Q: What does PBEsol give for FePtPd₆Ni₈ in Cmmm?
A: The density of electronic states g(E) within roughly 0.4 eV on either side of the Fermi level is 1.298 states/eV per atom, the spin polarisation near the Fermi level is -49.13 %, the G_VRH is 89.13 GPa, the Young's modulus (Voigt–Reuss–Hill average) is 235.1 GPa, the highest phonon frequency at q = 0 for the cell used in the calculation is 279.4 1/cm and the largest atomic spin magnetic moment is 3.073 μB.

Task: estimate the SCAN+rVV10 result for a neutral vacancy on the tin sublattice (VSn) in Y₅Rh₂Sn in Fmmm (supercell of 32 atoms).
Answer: density of electronic states g(E) within roughly 0.4 eV on either side of the Fermi level 0.863 states/eV per atom